Calculated properties

When bis(acetylacetonato)dicarbonylruthenium adsorbed on amorphous SiO<sub>2</sub> with 4.1 OH/nm² (1.45 nm² supercell) is calculated with HSE06-D3(BJ)//r²SCAN+rVV10 (remark: not checked against measurements; one patch of a glass that a learned potential made; the slab has a lower form), the adsorption energy for molecular (undissociated) adsorption, negative if favorable is -1.38 eV.